A (110)-oriented surface of thorite (ThSiO4) (10.1 Å thick film) was studied in DFT (LDA), where its calculated band gap equals 4.12 eV.
Within DFT-PBEsol, the (010) surface of Al2Se3 [Cc] (10.0 Å film) is found to have an electron affinity of 4.15 eV.